Simulation summary

α-gallium phosphate in P3<sub>1</sub>21, -1% uniaxial strain along [11-20]; PET-OMAD-S (machine-learned potential); strain energy per atom 0.229 meV atom⁻¹; uniaxial stress (tension positive) -0.538 GPa
titanium dioxide-B, +2% uniaxial strain along [010]; GFN1-xTB (tight binding); strain energy per atom 2.131 meV atom⁻¹; uniaxial stress (tension positive) 3.173 GPa
chalcopyrite copper aluminum diselenide in I-42d, +3% biaxial strain in the (001) plane; PET-OMAD-S (machine-learned potential); strain energy per atom 8.219 meV atom⁻¹; half-trace of the in-plane stress tensor (compression negative) 2.028 GPa
W<sub>2</sub>MoGe<sub>3</sub>Si<sub>3</sub> in Cm, +1.5% uniaxial strain along [001]; SevenNet-0 (machine-learned potential); strain energy per atom 1.496 meV atom⁻¹; uniaxial stress (tension positive) 2.162 GPa
AgIn<sub>4</sub>AuSn<sub>4</sub> in C2, +1.6% biaxial strain in the (010) plane; PET-OMat-S (machine-learned potential); strain energy per atom 1.712 meV atom⁻¹; half-trace of the in-plane stress tensor (compression negative) 0.594 GPa
Fe<sub>4</sub>Ni in Fmmm, +2% biaxial strain in the (001) plane, other dimensions held; EAM (force field); strain energy per atom 12.86 meV atom⁻¹; half-trace of the in-plane stress tensor (compression negative) 8.722 GPa
WMo<sub>2</sub>S<sub>4</sub>Se<sub>2</sub> in Cm, +1.5% uniaxial strain along [010], other dimensions held; PET-OMat-S+D3(BJ) (machine-learned potential); strain energy per atom 2.520 meV atom⁻¹; uniaxial stress (tension positive) 2.880 GPa
SnSi5 in P3m1, -1.2% biaxial strain in the (0001) plane; DFT-r2SCAN; strain energy per atom 4.088 meV atom⁻¹; half-trace of the in-plane stress tensor (compression negative) -2.464 GPa